Task: estimate the PBE result for c-titanium disulfide (+1.5% (001) biaxial strain).
Answer: mass per unit volume 3.094 g cm⁻³, average nearest-neighbor distance 2.427 Å, minimum first-shell distance around Ti 2.427 Å, longest Ti–X distance (X = first-shell neighbor) 2.444 Å and lattice strain perpendicular to the (001) planes -1.330 %
In experiments on unstrained TiS2 (C6, P-3m1), the density is 3.27 g/cm³.

Q: What does PBEsol give for the Co-Pt compound CoPt (Pmma, orthorhombic) (remark: doubtful)?
A: The mass per unit volume is 16.32 g cm⁻³.
In experiments on CoPt (phase not stated), the density is 15.7 g/cm³ (X-ray density).

Task: estimate the r²SCAN result for chalcopyrite silver gallium sulfide (I-42d, tetragonal).
Answer: mass per unit volume 4.670 g cm⁻³, average nearest-neighbor distance 2.353 Å, a-axis lattice constant 5.749 Å, lattice constant c 10.40 Å and average of the 4 shortest interatomic distances from the S site 2.420 Å
When it is measured, the density is 4.72 g/cm³ (chalcopyrite, X-ray) and a = 5.757 Å.

Task: estimate the PBE result for Cs2BaZrS4 (P-3m1).
Answer: mass per unit volume 4.100 g cm⁻³, average nearest-neighbor distance 3.002 Å, a-axis lattice constant 4.130 Å, lattice constant c 17.07 Å and average of the 6 shortest interatomic distances from the Zr site 2.709 Å

Q: What does r2SCAN+D3(BJ) give for ZrI4 (zirconium tetraiodide) (P2/c, monoclinic)?
A: The mass per unit volume is 4.809 g cm⁻³, the average nearest-neighbor distance is 2.781 Å, the a-axis lattice constant is 7.268 Å, the cell parameter along the b axis is 8.458 Å, the lattice constant c is 7.099 Å and the lattice angle β of the conventional cell is 108.6 degrees.
In experiments on it, the density is 4.793 g/cm³ (monoclinic).

Q: What does PBEsol give for cubic gallium arsenide?
A: The mass per unit volume is 5.290 g cm⁻³, the average nearest-neighbor distance is 2.452 Å, the a-axis lattice constant is 5.663 Å and the average of the 4 shortest interatomic distances from the As site is 2.452 Å.
Experiment gives it a density of 5.317 g/cm³ (zinc-blende, X-ray density from lattice constant) and a = 5.653 Å (zincblende, table headed low temperature).

Task: estimate the PBEsol result for ScTaO4 (scandium tantalate) (P-4m2, tetragonal).
Answer: mass per unit volume 7.697 g cm⁻³, average nearest-neighbor distance 2.015 Å and a-axis lattice constant 3.486 Å

Task: estimate the r²SCAN result for SrSnS2 (P21/c).
Answer: mass per unit volume 4.210 g cm⁻³, average nearest-neighbor distance 2.701 Å, a-axis lattice constant 5.978 Å, cell parameter along the b axis 11.89 Å, lattice constant c 6.027 Å and lattice angle β of the conventional cell 94.83 degrees

Q: What does PBEsol give for Cu3PSb (Pmm2, orthorhombic)?
A: The mass per unit volume is 6.909 g cm⁻³, the average nearest-neighbor distance is 2.368 Å, the a-axis lattice constant is 3.128 Å, the cell parameter along the b axis is 3.878 Å, the lattice constant c is 6.804 Å and the average of the 6 shortest interatomic distances from the Sb site is 2.655 Å.

Q: What does PBEsol give for CoAgSi2 (Pmn21)?
A: The mass per unit volume is 6.746 g cm⁻³, the average nearest-neighbor distance is 2.334 Å, the a-axis lattice constant is 3.186 Å, the cell parameter along the b axis is 5.667 Å, the lattice constant c is 6.080 Å and the average of the 8 shortest interatomic distances from the Si site is 2.517 Å.

Q: What does PBE give for GeSi9 (R3m, rhombohedral)?
A: The mass per unit volume is 2.605 g cm⁻³, the average nearest-neighbor distance is 2.371 Å, the a-axis lattice constant is 3.886 Å, the lattice constant c is 47.58 Å and the average of the 4 shortest interatomic distances from the Ge site is 2.402 Å.

Task: estimate the PBE+D3(BJ) result for BiPSeTe2 (R3m).
Answer: mass per unit volume 7.051 g cm⁻³, average nearest-neighbor distance 2.865 Å, a-axis lattice constant 4.048 Å, lattice constant c 28.59 Å and average of the 6 shortest interatomic distances from the P site 2.765 Å

Q: What does PBEsol give for LiSb2 (Cmcm)?
A: The mass per unit volume is 5.897 g cm⁻³, the average nearest-neighbor distance is 2.967 Å, the a-axis lattice constant is 4.137 Å, the cell parameter along the b axis is 16.27 Å, the lattice constant c is 4.192 Å and the average of the 6 shortest interatomic distances from the Li site is 2.960 Å.

Q: What does PBEsol give for InGaP2 (indium gallium phosphide) (P3m1, trigonal)?
A: The mass per unit volume is 4.517 g cm⁻³, the average nearest-neighbor distance is 2.405 Å, the a-axis lattice constant is 3.985 Å, the lattice constant c is 6.591 Å and the average of the 4 shortest interatomic distances from the P site is 2.452 Å.

Task: estimate the PBEsol result for Sr2AlBiO6 (strontium aluminum bismuth oxide) (P4/mmm, tetragonal).
Answer: mass per unit volume 6.532 g cm⁻³, average nearest-neighbor distance 2.108 Å, a-axis lattice constant 4.023 Å, lattice constant c 7.965 Å and average of the 6 shortest interatomic distances from the Al site 1.982 Å

Task: estimate the PBEsol result for NbPbC2 (niobium lead carbide) (P-3m1, trigonal).
Answer: mass per unit volume 8.188 g cm⁻³, average nearest-neighbor distance 2.147 Å, a-axis lattice constant 3.605 Å, lattice constant c 11.68 Å and average of the 5 shortest interatomic distances from the Pb site 2.770 Å

Q: What does PBEsol give for In2Ga2AlSb5 (indium gallium aluminum antimonide) (R3m, rhombohedral)?
A: The mass per unit volume is 5.353 g cm⁻³, the average nearest-neighbor distance is 2.687 Å, the a-axis lattice constant is 4.455 Å, the lattice constant c is 54.41 Å and the average of the 4 shortest interatomic distances from the Sb site is 2.727 Å.

Q: What does PBE+D3(BJ) give for GeSe8Sn3 (P2/m, monoclinic)?
A: The mass per unit volume is 5.949 g cm⁻³ and the average nearest-neighbor distance is 2.668 Å.

Q: What does PBEsol give for CuScW2O8 (copper scandium tungsten oxide) (P2, monoclinic)?
A: The mass per unit volume is 7.400 g cm⁻³, the average nearest-neighbor distance is 1.899 Å, the a-axis lattice constant is 4.758 Å, the cell parameter along the b axis is 5.731 Å, the lattice constant c is 4.972 Å and the lattice angle β of the conventional cell is 90.89 degrees.

Q: What does PBEsol give for GaNbC2 (gallium niobium carbide) (P6_3mc, hexagonal)?
A: The mass per unit volume is 5.906 g cm⁻³, the average nearest-neighbor distance is 2.023 Å, the a-axis lattice constant is 3.437 Å, the lattice constant c is 10.26 Å and the average of the 4 shortest interatomic distances from the Nb site is 2.042 Å.

Q: What does PBE give for Pb4Si3C (P3m1)?
A: The mass per unit volume is 6.857 g cm⁻³, the average nearest-neighbor distance is 2.480 Å, the a-axis lattice constant is 4.271 Å, the lattice constant c is 14.18 Å and the mean first-shell distance at the Pb site is 2.677 Å.

Q: What does r²SCAN give for KNbS3 (potassium niobium sulfide) (R3m, rhombohedral)?
A: The mass per unit volume is 3.173 g cm⁻³, the average nearest-neighbor distance is 2.497 Å, the a-axis lattice constant is 6.897 Å, the lattice constant c is 8.695 Å and the mean first-shell distance at the S site is 2.265 Å.

Q: What does PBEsol give for AgAsF4 (Cmmm)?
A: The mass per unit volume is 4.581 g cm⁻³, the average nearest-neighbor distance is 2.095 Å, the a-axis lattice constant is 7.425 Å, the cell parameter along the b axis is 7.661 Å, the lattice constant c is 3.298 Å and the average of the 6 shortest interatomic distances from the As site is 2.077 Å.

Task: estimate the rev-vdW-DF2 result for NbMoSe4 (P-6m2).
Answer: mass per unit volume 6.583 g cm⁻³, average nearest-neighbor distance 2.573 Å, a-axis lattice constant 3.376 Å, lattice constant c 12.90 Å and average of the 6 shortest interatomic distances from the Nb site 2.592 Å

Task: estimate the PBE result for V6AlSb (vanadium aluminum antimonide) (Pm-3, cubic).
Answer: mass per unit volume 6.510 g cm⁻³, a-axis lattice constant 4.876 Å and average of the 14 shortest interatomic distances from the V site 2.834 Å

Q: What does PBEsol give for Mg3Sn2O7 (magnesium tin oxide) (Cmc2_1, orthorhombic)?
A: The mass per unit volume is 5.266 g cm⁻³, the average nearest-neighbor distance is 2.021 Å, the a-axis lattice constant is 18.42 Å, the cell parameter along the b axis is 5.326 Å, the lattice constant c is 5.431 Å and the average of the 6 shortest interatomic distances from the Sn site is 2.075 Å.

Q: What does r²SCAN give for cubic BiRb3 (Fm-3m, cubic) (uniaxially strained by +1.6% along [110])?
A: The mass per unit volume is 4.207 g cm⁻³, the average nearest-neighbor distance is 3.895 Å, the minimum first-shell distance around Rb is 3.894 Å, the longest Rb–X distance (X = first-shell neighbor) is 3.923 Å and the average strain perpendicular to the loading direction is -0.452 %.
In experiments on unstrained BiRb3 (cubic, Fm-3m), the density is 4.27 g/cm³ (X-ray density).

Task: estimate the PBEsol result for TaSiC2 (P63mc).
Answer: mass per unit volume 7.948 g cm⁻³, average nearest-neighbor distance 1.956 Å, a-axis lattice constant 3.191 Å, lattice constant c 11.04 Å and average of the 4 shortest interatomic distances from the Ta site 2.070 Å

Q: What does PBEsol give for GeTi (Pm-3m)?
A: The mass per unit volume is 6.385 g cm⁻³, the average nearest-neighbor distance is 2.730 Å, the a-axis lattice constant is 3.153 Å and the average of the 8 shortest interatomic distances from the Ge site is 2.730 Å.
Measurements on GeTi (orthorhombic, Pmm2) find a density of 5.86 g/cm³.

Task: estimate the PBEsol result for TaSi2 (I4/mmm).
Answer: mass per unit volume 9.101 g cm⁻³, average nearest-neighbor distance 2.668 Å, a-axis lattice constant 3.258 Å, lattice constant c 8.152 Å and average of the 10 shortest interatomic distances from the Ta site 2.686 Å
As measured, TaSi2 (C40, P6222) has a density of 9.1 g/cm³.

Task: estimate the PBEsol result for C2SiSn (R3m, rhombohedral).
Answer: mass per unit volume 5.433 g cm⁻³, average nearest-neighbor distance 1.950 Å, a-axis lattice constant 3.322 Å, lattice constant c 16.38 Å and average of the 4 shortest interatomic distances from the Sn site 2.122 Å

Q: What does PBEsol give for PtNi3Si4 (P4/mmm)?
A: The mass per unit volume is 8.501 g cm⁻³, the average nearest-neighbor distance is 2.461 Å, the a-axis lattice constant is 2.797 Å, the lattice constant c is 12.07 Å and the average of the 14 shortest interatomic distances from the Si site is 2.654 Å.